DFT results

Crystal & Space group & System & Functional & Remark & Result \\
\hline
3C-SiC & F-43m & +1.5% biaxial strain in the (110) plane & Vashishta (force field) & - & strain energy per atom 6.338 meV atom⁻¹; average of the two in-plane principal stresses (tension taken as positive) 6.412 GPa \\
Ge1 N8 Si5 & Pm, monoclinic & uniaxial strain ∥ [010]: +1.5% & PET-OMAD-S (machine-learned potential) & - & strain energy per atom 3.093 meV atom⁻¹; axial stress under uniaxial loading (tensile positive) 6.196 GPa \\
Mg2 S1 Se3 Zn2 & P3m1, trigonal & +0.5% (0001) biaxial strain & PET-MAD-S 1.6 (machine-learned potential) & - & strain energy per atom 0.393 meV atom⁻¹; average of the two in-plane principal stresses (tension taken as positive) 0.527 GPa \\
B2 Co1 Ni3 & Fmm2, orthorhombic & [001] axis strained by +2%, remaining dimensions unchanged & PET-OMat-S (machine-learned potential) & - & strain energy per atom 4.445 meV atom⁻¹; axial stress under uniaxial loading (tensile positive) 8.026 GPa \\
beta-trisilicon tetranitride & - & [1$\bar{1}$00] axis strained by +2%, remaining dimensions unchanged & GFN1-xTB (tight binding) & - & strain energy per atom 4.472 meV atom⁻¹; axial stress under uniaxial loading (tensile positive) 6.277 GPa \\
Hg3 Te4 Zn1 & P$\bar{4}$m2, tetragonal & -1.2% (001) biaxial strain & Stillinger-Weber (force field) & - & strain energy per atom 1.657 meV atom⁻¹; average of the two in-plane principal stresses (tension taken as positive) -0.688 GPa \\
Mn2 Nb1 Ru4 Ta1 & R$\bar{3}$m, rhombohedral & -3% (0001) biaxial strain & MACE-MPA-0 (machine-learned potential) & - & strain energy per atom 39.48 meV atom⁻¹; average of the two in-plane principal stresses (tension taken as positive) -14.70 GPa \\
C2 Hf1 Ta1 & Cm, monoclinic & -3% (001) biaxial strain & r2SCAN & doubtful & strain energy per atom 48.67 meV atom⁻¹ \\
CoCuGeSi & Pm & +0.8% uniaxial strain along [010] & MACE-MPA-0 (machine-learned potential) & - & strain energy per atom 0.123 meV atom⁻¹; axial stress under uniaxial loading (tensile positive) 0.383 GPa \\
Ge3Si3N8 & Imm2 & -3% uniaxial strain along [100] & PET-OMat-S (machine-learned potential) & - & strain energy per atom 13.72 meV atom⁻¹; axial stress under uniaxial loading (tensile positive) -16.09 GPa \\
CrN & I4/mmm & +1.2% biaxial strain in the (001) plane & MACE-MPA-0 (machine-learned potential) & - & strain energy per atom 2.398 meV atom⁻¹; average of the two in-plane principal stresses (tension taken as positive) 3.509 GPa \\
Al2 As1 P1 & P$\bar{4}$m2, tetragonal & -1.2% (001) biaxial strain & PET-MAD-S 1.6 (machine-learned potential) & - & strain energy per atom 2.184 meV atom⁻¹; average of the two in-plane principal stresses (tension taken as positive) -1.395 GPa \\
rhombohedral BiAlO$_3$ & - & biaxially strained by -2.25% in the (0001) plane, cell otherwise fixed & PET-OMAD-S+D3(BJ) (machine-learned potential) & - & strain energy per atom 16.42 meV atom⁻¹; average of the two in-plane principal stresses (tension taken as positive) -11.38 GPa \\
Au1 Ge1 Lu1 & P6$_3$mc, hexagonal & uniaxial strain ∥ [0001]: -1% & PBE & - & strain energy per atom 0.768 meV atom⁻¹; axial stress under uniaxial loading (tensile positive) -1.140 GPa \\
Ta2Nb4CN2 & C2 & +0.5% uniaxial strain along [001] & PET-OMat-S (machine-learned potential) & - & strain energy per atom 0.272 meV atom⁻¹; axial stress under uniaxial loading (tensile positive) 1.256 GPa \\
lead zirconate titanate 50/50 & P4mm, tetragonal & [110] axis strained by -3%, remaining dimensions unchanged & PET-OMAD-S+D3(BJ) (machine-learned potential) & - & strain energy per atom 9.482 meV atom⁻¹; axial stress under uniaxial loading (tensile positive) -7.978 GPa \\
titanium(IV) oxide & P3$_1$21, trigonal & uniaxial strain ∥ [0001]: +0.75% & LDA & doubtful: it includes the strain energy of another functional's geometry & strain energy per atom 0.807 meV atom⁻¹ \\
Ge3 Si1 & Pmn2$_1$, orthorhombic & [001] axis strained by +1.5%, remaining dimensions unchanged & Tersoff (force field) & - & strain energy per atom 2.423 meV atom⁻¹; axial stress under uniaxial loading (tensile positive) 2.345 GPa \\
Ge5C3 & P-43m & +2% uniaxial strain along [001] & PET-OMat-S (machine-learned potential) & - & strain energy per atom 3.368 meV atom⁻¹; axial stress under uniaxial loading (tensile positive) 3.648 GPa \\
Al2 Ga1 In1 O6 & R3, rhombohedral & uniaxial strain ∥ [0001]: +2.4% & SevenNet-l3i5 (machine-learned potential) & - & strain energy per atom 4.739 meV atom⁻¹; axial stress under uniaxial loading (tensile positive) 6.367 GPa \\
As2 C1 Ca2 Y2 & P$\bar{6}$m2, hexagonal & strained +1.5% in shear between [0001] and [1$\bar{1}$00] & PET-OMat-S (machine-learned potential) & - & strain energy per atom 0.467 meV atom⁻¹; σ$_{shear}$ 0.389 GPa \\
Ge1 O6 Si2 & C222, orthorhombic & -2.4% (001) biaxial strain & PBEsol & - & strain energy per atom 6.156 meV atom⁻¹; average of the two in-plane principal stresses (tension taken as positive) -2.732 GPa \\
Cd1 Mg2 O4 Zn1 & C2/m, monoclinic & -1% (100) biaxial strain & HSE06+D3(BJ)-ATM & doubtful: it includes the strain energy of another functional's geometry & strain energy per atom -1.350 meV atom⁻¹ \\
Mg2 O6 Si1 Sn1 & R3, rhombohedral & +1.5% (0001) biaxial strain & PBE & - & strain energy per atom 5.630 meV atom⁻¹; average of the two in-plane principal stresses (tension taken as positive) 6.056 GPa \\
indium gallium zinc oxide & R3m, rhombohedral & uniaxial strain ∥ [0001]: +1.5% & PBEsol & - & strain energy per atom 1.256 meV atom⁻¹; axial stress under uniaxial loading (tensile positive) 2.690 GPa \\
silicon(IV) oxide & P6$_2$22, hexagonal & uniaxial strain ∥ [0001]: -1% & PBEsol & - & strain energy per atom 0.428 meV atom⁻¹; axial stress under uniaxial loading (tensile positive) -0.949 GPa \\
Al1 N2 Sc1 & P3m1, trigonal & +3% (0001) biaxial strain & PET-OMAD-S (machine-learned potential) & - & strain energy per atom 9.391 meV atom⁻¹; average of the two in-plane principal stresses (tension taken as positive) 2.425 GPa \\
Ge3Si7 & Cm & +1.2% uniaxial strain along [100] & PET-OMAD-S (machine-learned potential) & - & strain energy per atom 1.213 meV atom⁻¹; axial stress under uniaxial loading (tensile positive) 1.537 GPa \\
Mg5ZnO6 & Cmmm & +1% biaxial strain in the (001) plane & LDA & - & strain energy per atom 1.872 meV atom⁻¹; average of the two in-plane principal stresses (tension taken as positive) 3.153 GPa \\
Cd1 O2 Zn1 & R3m, rhombohedral & -1% (0001) biaxial strain & PBEsol & - & strain energy per atom 1.419 meV atom⁻¹; average of the two in-plane principal stresses (tension taken as positive) -1.815 GPa \\
Mg1 Se2 Zn1 & P3m1, trigonal & uniaxial strain ∥ [0001]: +1.5% & PBEsol & - & strain energy per atom 1.215 meV atom⁻¹; axial stress under uniaxial loading (tensile positive) 1.130 GPa \\
Ba2 La1 Nb1 O6 & C2/m, monoclinic & biaxially strained by -3.6% in the (001) plane, cell otherwise fixed & PET-OMAD-S (machine-learned potential) & - & strain energy per atom 33.55 meV atom⁻¹; average of the two in-plane principal stresses (tension taken as positive) -10.00 GPa \\